Simulation summary

Compound	Case	Theory	d(Mo–C) of the reacting pair at the TS [Å]	d(C–Ti) of the reacting pair at the TS [Å]
bare TiN(100) surface	reaction Mo(CO)6 → Mo(CO)5* + CO* at a full inhibitor layer of ethanol (bound by EtOH → C2H5O* + ½ H2; 6.7 per nm²), less one molecule per cell,, 1.78 nm² periodic slab model	r²SCAN+rVV10	2.49	2.64